Compound; Symmetry; Method; Result
tetragonal FrClF3; #139; r²SCAN; volume 21 Å³/atom
AlV3O6; C2; r²SCAN+U; "electron density-of-states effective mass 6.1 m_e; N_C (300 K) 3.8e+20 cm^-3; CB1–CB2 separation within the CBM spin channel 0.54 eV; energy separation to the opposite-spin conduction band minimum 0.79 eV; hole DOS mass m_dh 14 m_e; N_v at 300 K 1.3e+21 cm^-3"
orthorhombic Sc3Se2S; #71; r²SCAN; "ε_2 at 3 eV excluding the intraband (Drude) term 1.2; ε_2 at 5 eV excluding the intraband (Drude) term 7.2"
Y6InSe5; C2/m; r²SCAN+rVV10; "plasma frequency 3.96 eV; root-mean-square Fermi velocity 6.38 ×10⁵ m/s; ρ·λ 20.7 ×10⁻¹⁶ Ω m²; minimum plasma frequency 3.74 eV; largest intraband plasma frequency 4.12 eV; ρ × λ (best axis) 19.6 ×10⁻¹⁶ Ω m²"